First-principles data

Hf$_6$NO (R$\bar{3}$, no. 148), P$_{\mathrm{N}}$, 1 in 4
functional: HSE
DOS near E$_F$ (about ±0.4 eV): 0.316 states/eV per atom